According to hybrid DFT (HSE06), arsenic on the sulfur site (As_S) (site 2 of 4) in MgZn3S2Se2 in No. 156 (1 out of 12) (remark: doubtful: the run may have ended in a false, metastable or unconverged electronic or spin state) has a theoretical widest gap near the Fermi level of 2.306 eV.

According to DD-PBE0, antifluorite Mg2C has a theoretical widest gap near the Fermi level of 1.406 eV and a theoretical gap between filled and empty levels of 1.406 eV.

According to N12-SX, Al8As3Sb5 in No. 6 has a theoretical widest gap near the Fermi level of 1.447 eV and a theoretical gap between filled and empty levels of 1.447 eV.

According to hybrid DFT (HSE06), scandium on the yttrium site (Sc_Y) in YLuO3 in No. 148 (1 out of 6) has a theoretical widest gap near the Fermi level of 6.042 eV and a theoretical gap between filled and empty levels of 6.042 eV.

According to r²SCAN+rVV10, GeO2 in Ima2 has a theoretical widest gap near the Fermi level of 4.415 eV and a theoretical gap between filled and empty levels of 4.415 eV. In experiments on GeO2 (rutile, P42/mnm), the band gap is 4.68 eV.

According to DFT-LDA, Sn2Ge4SeTe5 in No. 1 has a theoretical widest gap near the Fermi level of 0.273 eV and a theoretical gap between filled and empty levels of 0.273 eV.

According to DFT (r2SCAN), chlorine on the oxygen site (Cl_O) (next to 1 Nb) in ZrNbO4F in No. 17 (1 out of 16) (remark: doubtful) has a theoretical widest gap near the Fermi level of 2.914 eV.

According to DFT (PBEsol), phosphorus on the antimony site (P_Sb) (site 4 of 6) in In5Al3Sb8 in No. 38 (1 out of 16) has a theoretical widest gap near the Fermi level of 0.226 eV and a theoretical gap between filled and empty levels of 0.226 eV.